Computed values

DFT-LDA run on antipolar o-HfO2 (Pbca) with 9.38% Ni cation substitution compensated by 4.69% vacancies on the O sublattice, zero stress, one Hf29Ni3O61 special quasirandom structure (SQS) (remark: not checked against measurements; an electronic state is unsure) finished: ΔE relative to the polar Pca2_1 phase = -42.1 meV per formula unit
r2SCAN+rVV10 run on dual cation-doped m-Hf0.5Zr0.5O2 (P21/c) with Y on 6.25% and Ga on 6.25% of cation sites and charge-compensating vacancies on 3.12% of O sites, zero stress, one Hf14Zr14Y2Ga2O62 special quasirandom structure (SQS) (remark: not checked against measurements) finished: ΔE relative to the polar Pca2_1 phase = -21.9 meV per formula unit
r2SCAN+rVV10 run on non-polar orthorhombic (Pbcn) HfO2 with La on 3.12% of the cation sites and F on 1.56% of the anion sites, stress-free, one quasi-random Hf31LaO63F cell (remark: not checked against measurements) finished: ΔE relative to the polar Pca2_1 phase = 61.6 meV per formula unit
r2SCAN+rVV10 run on oxygen-deficient m-HfO2, S.G. P21/c, 6.25% of the oxygen sublattice vacant without charge compensation, no applied stress or strain, modeled with a Hf32O60 cell (remark: not checked against measurements) finished: ΔE relative to the polar Pca2_1 phase = -30.6 meV per formula unit
DFT (r2SCAN) run on non-polar orthorhombic (Pbcn) HfO2 with In on 3.12% of the cation sites and Nb on 3.12% of the cation sites, stress-free, one quasi-random Hf30InNbO64 cell (remark: not checked against measurements) finished: ΔE relative to the polar Pca2_1 phase = 12.0 meV per formula unit
DFT-LDA run on tin-doped o-HfO2 (Pbcn), dopant content 25% of cation sites, zero stress, one Hf24Sn8O64 special quasirandom structure (SQS) (remark: not checked against measurements) finished: ΔE relative to the polar Pca2_1 phase = 27.9 meV per formula unit
r2SCAN+rVV10 run on dual cation-doped m-HfO2 (P21/c) with La on 3.12% and Sc on 3.12% of cation sites and charge-compensating vacancies on 1.56% of O sites, zero stress, one Hf30LaScO63 special quasirandom structure (SQS) (remark: not checked against measurements) finished: ΔE relative to the polar Pca2_1 phase = -29.3 meV per formula unit
DFT (PBEsol) run on antipolar Pbca-HfO2 with 6.25% of the host cations replaced by lutetium and 6.25% by niobium, zero stress, one Hf28Lu2Nb2O64 special quasirandom structure (SQS) (remark: not checked against measurements) finished: ΔE relative to the polar Pca2_1 phase = -15.2 meV per formula unit
DFT (PBEsol) run on P42/nmc-phase ZrO2 whose cation sites are 12.5% Dy and whose O sites are 3.12% vacant, the vacancies compensating the dopant, zero stress, one Zr28Dy4O62 special quasirandom structure (SQS) (remark: the same calculation in r2SCAN+rVV10 missed its lab check; a more distorted form of the stress-free polar phase is lower) finished: ΔE relative to the polar Pca2_1 phase = -48.8 meV per formula unit
HSE06 on r2SCAN+rVV10 geometries run on tetragonal (P42/nmc) ZrO2 with Ge on 3.12% of the cation sites and uncompensated vacancies on 1.56% of the O sites, stress-free, one quasi-random Zr31GeO63 cell (remark: the same calculation in r2SCAN+rVV10 missed its lab check) finished: ΔE relative to the polar Pca2_1 phase = 13.9 meV per formula unit
DFT (PBEsol) run on antipolar orthorhombic (Pbca) Hf0.75Zr0.25O2 with uncompensated vacancies on 1.56% of the O sites, stress-free, one quasi-random Hf24Zr8O63 cell (remark: not checked against measurements) finished: ΔE relative to the polar Pca2_1 phase = -16.1 meV per formula unit
r2SCAN+rVV10 run on antipolar o-HfO2 (Pbca) with 6.25% Be cation substitution compensated by 3.12% vacancies on the O sublattice, zero stress, one Hf30Be2O62 special quasirandom structure (SQS) (remark: not checked against measurements) finished: ΔE relative to the polar Pca2_1 phase = -4.6 meV per formula unit
DFT-LDA run on antipolar orthorhombic (Pbca) ZrO2 with Sn on 25% of the cation sites, stress-free, one quasi-random Zr24Sn8O64 cell (remark: not checked against measurements) finished: ΔE relative to the polar Pca2_1 phase = -9.0 meV per formula unit
DFT (PBEsol) run on P42/nmc-phase Hf0.5Zr0.5O2 whose cation sites are 9.38% Pb and whose O sites are 4.69% vacant, the vacancies compensating the dopant, zero stress, one Zr15Hf14Pb3O61 special quasirandom structure (SQS) (remark: the same calculation in r2SCAN+rVV10 missed its lab check; the tetragonal cell is distorted, and is tetragonal only on average) finished: ΔE relative to the polar Pca2_1 phase = -20.4 meV per formula unit
r2SCAN+rVV10 run on dual cation-doped m-Hf0.5Zr0.5O2 (P21/c) with Al on 6.25% and Sc on 6.25% of cation sites and charge-compensating vacancies on 3.12% of O sites, zero stress, one Hf14Zr14Al2Sc2O62 special quasirandom structure (SQS) (remark: not checked against measurements; a more distorted form of the stress-free polar phase is lower) finished: ΔE relative to the polar Pca2_1 phase = -40.0 meV per formula unit
DFT-LDA run on tetragonal (P42/nmc) ZrO2 with In on 6.25% of the cation sites and Nb on 6.25% of the cation sites, stress-free, one quasi-random Zr28In2Nb2O64 cell (remark: the same calculation in r2SCAN+rVV10 missed its lab check) finished: ΔE relative to the polar Pca2_1 phase = 18.4 meV per formula unit